First-principles data

Na2Pd3In (R-3m) / DFT-r2SCAN / volume 19.2 Å^3/atom